DFT results

PBE0-D3(BJ) on r2SCAN+rVV10 geometries predicts that the reaction Sn-O + H2O → Sn-OH + H-O of one molecule with one Sn-O bond in a-SnO2 (lowest among the bonds of this kind examined) (remark: the same calculation in r2SCAN+rVV10 missed its lab check on reaction energies; a learned potential made the glass; the search is unsure in glasses with a metal; the attacked bond doesn't fully break) has a reaction energy (from the free gas and the empty glass, negative if favourable) of -1.65 eV.